{"formula": "Cs4RuO4", "sg": "C2/m", "xc": "MACE-MPA-0 (machine-learned potential)", "cell volume per atom [Å^3/atom]": 25.7}